Computed values

Crystal  Space group  Case  Functional  Remark  Result
NaLiAg2In4S8  C2  +4.5% (001) biaxial strain  PBEsol+D3(BJ)  doubtful: it includes the strain energy of another functional's geometry  total energy per atom referenced to zero strain 28.17 meV per atom
BaTeF6  Fdd2  ε = +2% along [010], all other strain components zero  PET-OMat-S (machine-learned potential)  -  total energy per atom referenced to zero strain 1.123 meV per atom; uniaxial stress (+ tensile, − compressive) 0.990 GPa